When oxygen vacancy (V_O) close to the interface between amorphous Al2O3 and amorphous In3GaZn2O8 (6.7 Å into the amorphous In3GaZn2O8 from interface 2, total charge +2, reaction: H in the O vacancy + H on a nearby anion → the vacancy + H2) is calculated with r2SCAN + transition-state theory with a kT/h prefactor (remark: one path at one site in one model; not checked against measurements), the log10 of the zero-point-corrected forward rate per second (at 125 °C) is 3.2 and the log10 of the zero-point-corrected forward rate per second (at 400 °C) is 7.4.
When NH3-assisted hydrolysis of the Si–N bond in the silicon nitride cluster model Si(NH2)3-NHSiH3 in aqueous solution (3 added explicit waters, c(etchant) = 1 mol/L, along the associative path) is calculated with B3LYP-D4/C-PCM (remark: this method missed its lab check; ωB97M-V's Si-N barriers are far below those from measured etch rates), the Gibbs energy rise at 25 °C (between the two points that set ωB97M-V's barrier) is 76.5 kJ/mol.
When MoCl5 adsorbed on a full inhibitor layer of acetic acid (bound by AcOH + OH* → C2H3O2* + H2O; 3.9 per nm²), less one molecule per cell, on amorphous Ta2O5 surface with an OH density of 4.7 nm⁻² (simulation cell cross-section 1.27 nm²) is calculated with transition-state theory on optB88-vdW//r2SCAN+rVV10 (remark: not checked against measurements; one patch of a glass that a learned potential made; the slab has a lower form; with estimated vibrations), the Arrhenius activation energy of molecular desorption (400 °C) is 1.72 eV, the log10 of the rate constant of molecular desorption in s⁻¹ (250 °C) is 0.6, the log10 of the rate constant of molecular desorption in s⁻¹ (400 °C) is 4.4 and the log10 of the rate constant of molecular desorption in s⁻¹ (550 °C) is 6.7.
When the gas-phase reaction Si(CH3)3(OCH3) + SiH3OH → Si(CH3)3(OSiH3) + CH3OH (second reactant: a molecular model of a lone silanol, in its smallest model; surface modeled: silica) is calculated with transition-state theory with Eckart tunneling on ωB97M-V//ωB97X-D3(BJ) (remark: not checked against measurements), the log10 of the rate constant in cm³ molecule⁻¹ s⁻¹ (100 °C, high-pressure limit) is -30.0, the log10 of the rate constant in cm³ molecule⁻¹ s⁻¹ (200 °C, high-pressure limit) is -27.0, the log10 of the rate constant in cm³ molecule⁻¹ s⁻¹ (300 °C, high-pressure limit) is -25.0 and the log10 of the rate constant in cm³ molecule⁻¹ s⁻¹ (400 °C, high-pressure limit) is -23.5.